Task: estimate the RPBE result for transgranular (lattice) diffusion of S in fcc Au (remark: the same calculation in r2SCAN missed its lab check).
Answer: relative stability of substitutional S (energy above the lowest-energy S state there) 0.00 eV, energy of the S_Au–v_Au pair above the most favourable S configuration there 0.04 eV and excess energy of interstitial or interstitialcy S over the most favorable S state there 0.95 eV

Q: What does r2SCAN give for diffusive transport of sulfur in the bulk of ruthenium (remark: this method missed its lab check)?
A: The relative stability of substitutional S (energy above the lowest-energy S state there) is 0.00 eV, the energy of the S_Ru–v_Ru pair above the most favourable S configuration there is 1.75 eV and the excess energy of interstitial or interstitialcy S over the most favorable S state there is 2.09 eV.

Task: estimate the rev-vdW-DF2 result for S diffusion along the coincidence interface of Cu(111) with two sheets of graphene (matched at 12:13 surface cells, rotated by 16.1°, graphene strained by -1.5% and -1.5%) (remark: the same calculation in r2SCAN missed its lab check; an idealized interface).
Answer: relative stability of substitutional S (energy above the lowest-energy S state there) 0.00 eV, energy of the S_Cu–v_Cu pair above the most favourable S configuration there 0.48 eV and excess energy of interstitial or interstitialcy S over the most favorable S state there 0.62 eV

Q: What does PBEsol give for S diffusion along the coincidence interface of Cu(111) with Al-terminated α-Al2O3(0001) (matched at 13:4 surface cells, rotated by 13.9°, Al2O3 strained by -4.2% and -4.2%) (remark: the same calculation in r2SCAN missed its lab check; an idealized interface; the cell's two interfaces act on each other across the thin layer)?
A: The relative stability of substitutional S (energy above the lowest-energy S state there) is 0.22 eV.